Mn3Fe2O8 (space group C2/m) | r²SCAN+U | formation energy: -1.82 eV per atom
rhombohedral Li3Zr3N5 (space group R3m, rhombohedral) | r2SCAN meta-GGA | formation energy: -1.46 eV per atom
tetragonal HfOs2IrB (space group P4/mmm, tetragonal) | r2SCAN meta-GGA | formation energy: -0.50 eV per atom
ZrTi2N3I3 (space group Pmmn) | DFT (PBE) | formation energy: -1.23 eV per atom
monoclinic Pa2VS5 (space group C2/c, monoclinic) | r2SCAN meta-GGA | formation energy: -1.78 eV per atom
orthorhombic Sc4NiC2O (space group Pmma, orthorhombic), non-spin-polarized | r2SCAN meta-GGA | formation energy: -1.26 eV per atom
orthorhombic RaSi2O3S2 (space group Cmc2_1, orthorhombic) | r²SCAN+rVV10 | formation energy: -2.42 eV per atom
rhombohedral RbNa(BF4)2 (space group R32, rhombohedral) | HSE06 hybrid DFT | formation energy: -3.13 eV per atom
monoclinic GdLu3S6 (space group P2_1/m, monoclinic) | r2SCAN meta-GGA | formation energy: -2.33 eV per atom
1T-niobium ditelluride | r²SCAN+rVV10 | formation energy: -0.51 eV per atom
tetragonal ZrHgGeTe (space group P4/nmm, tetragonal) | r2SCAN meta-GGA | formation energy: -0.66 eV per atom
rhombohedral Zr2CN (space group R-3m, rhombohedral) | DFT (PBE) | formation energy: -1.34 eV per atom
triclinic CuMn4Ti3O12 (space group P1, triclinic) | r2SCAN meta-GGA | formation energy: -2.48 eV per atom
BaAgF6 (space group P-1) | r2SCAN meta-GGA | formation energy: -2.26 eV per atom
CaAu2F8 (space group I4/m) | r2SCAN meta-GGA | formation energy: -2.01 eV per atom
orthorhombic KTaS3 (space group Cmc2_1, orthorhombic) | r²SCAN+rVV10 | formation energy: -1.29 eV per atom